First-principles data

With HSE, we obtain for yttrium at the silicon position in β-carborundum (defect charge +1, spin magnetic moment 2 μ$_B$) (remark: from a small supercell, whose images affect the defect strongly) an Y self-force constant along the softest principal axis of 15.5 eV/Å², an on-site force constant of Y along the intermediate principal axis of 17.2 eV/Å² and an Y self-force constant along the stiffest principal axis of 18.7 eV/Å².